Computed values

Compound & Functional & Remark & Refractive index at 633 nm \\
\hline
amorphous Zn66Sn34 oxide & r²SCAN with HSE06's shift & a learned potential made the glass & 2.096 \\
glassy ITZO (Sn:In:Zn = 45:42:13) & r²SCAN with HSE06's shift & a learned potential made the glass & 2.115 \\
glassy Sn-Ga-O (cation ratio Sn:Ga = 80:20) & r²SCAN with HSE06's shift & a learned potential made the glass & 2.057 \\
glassy tin gallium zinc oxide (Sn$_{0.63}$Ga$_{0.32}$Zn$_{0.05}$O$_{1.79}$) & r²SCAN with HSE06's shift & a learned potential made the glass & 2.038 \\
glassy Si$_{24.3}$Sr$_{9.9}$La$_{7}$O$_{38.9}$N$_{20}$ & r²SCAN with HSE06's shift & a learned potential made the glass & 1.838 \\
amorphous Zn73In27 oxide & r²SCAN with HSE06's shift & a learned potential made the glass & 2.146 \\
glassy IZO (In:Zn = 80:20) & r²SCAN with HSE06's shift & a learned potential made the glass & 2.163 \\
glassy ITZO (Zn:In:Sn = 40:36:24) & r²SCAN with HSE06's shift & a learned potential made the glass & 2.113 \\
glassy IGZO (In:Zn:Ga = 63:19:18) & r²SCAN with HSE06's shift & a learned potential made the glass & 2.103 \\
glassy IZO (In:Zn = 67:33) & r²SCAN with HSE06's shift & a learned potential made the glass & 2.158 \\
glassy Si$_{0.514}$N$_{0.486}$:H (26 at.% H, mass density 2.553 g cm⁻³) & r²SCAN with HSE06's shift & a learned potential made the glass; this method failed a lab check: refractive index & 2.160 \\
glassy Si$_{0.37}$C$_{0.452}$N$_{0.178}$:H (27 at.% H, mass density 2.168 g cm⁻³) & r²SCAN with HSE06's shift & a learned potential made the glass; this method failed a lab check: refractive index & 2.209 \\
glassy ITO (Sn:In = 52:48) & r²SCAN with HSE06's shift & a learned potential made the glass & 2.105 \\
amorphous In78Zn22 oxide & r²SCAN with HSE06's shift & a learned potential made the glass & 2.151 \\
glassy zinc silicon gallium oxide (Zn$_{0.54}$Si$_{0.3}$Ga$_{0.16}$O$_{1.38}$) & r²SCAN with HSE06's shift & a learned potential made the glass & 1.781 \\
glassy IGZO (In:Ga:Zn = 35:33:32) & r²SCAN with HSE06's shift & a learned potential made the glass & 2.044 \\
amorphous Zn62Ga28Sn10 oxide & r²SCAN with HSE06's shift & a learned potential made the glass & 2.007 \\
glassy Si:H (9 at.% H, mass density 2.249 g cm⁻³) & r²SCAN with HSE06's shift & a learned potential made the glass; this method failed a lab check: refractive index & 4.126 \\
glassy gallium magnesium indium oxide (Ga$_{0.5}$Mg$_{0.3}$In$_{0.2}$O$_{1.35}$) & r²SCAN with HSE06's shift & a learned potential made the glass & 1.884 \\
glassy silicon lanthanum aluminum oxide (Si$_{0.51}$La$_{0.36}$Al$_{0.13}$O$_{1.755}$) & r²SCAN with HSE06's shift & a learned potential made the glass & 1.738 \\
glassy tin zinc silicon oxide (Sn$_{0.37}$Zn$_{0.33}$Si$_{0.3}$O$_{1.67}$) & r²SCAN with HSE06's shift & a learned potential made the glass & 1.845 \\
glassy indium zinc germanium oxide (In$_{0.56}$Zn$_{0.36}$Ge$_{0.08}$O$_{1.36}$) & r²SCAN with HSE06's shift & a learned potential made the glass & 2.114 \\
amorphous Sn51Al30Ga19 oxide & r²SCAN with HSE06's shift & a learned potential made the glass & 1.944 \\
glassy zinc aluminum oxide (Zn$_{0.74}$Al$_{0.26}$O$_{1.13}$) & r²SCAN with HSE06's shift & a learned potential made the glass & 1.895 \\